Simulation summary

InGaAlAs3 (indium gallium aluminum arsenide) (space group P3m1), (11-20) surface plane, 6.2 Å film by MACE-MPA-0 (machine-learned potential) => γ_surf 0.53 J/m2
SrCaTi2O6 (strontium calcium titanium oxide) (space group I-42m), (1 0 0) surface plane, 8.1 Å film by GGA-PBEsol => average nearest-neighbour interatomic distance 1.980 Å, distance between the top and bottom atomic planes of the slab 7.315 Å, shortest interatomic distance 1.759 Å